Simulation summary

formula, symmetry, case, method, result, measured
zinc-blende ZnSe, F-43m, "(110) surface, 4.1 Å film", LDA+U, calculated smallest direct gap 2.442 eV, bulk ZnSe (F-43m): band gap = 2.8 eV (0 K)
TaIrSi (010) surface, #62, d_slab = 3.8 Å, PET-MAD-S 1.6 (machine-learned potential), surface energy 2.69 J/m2, -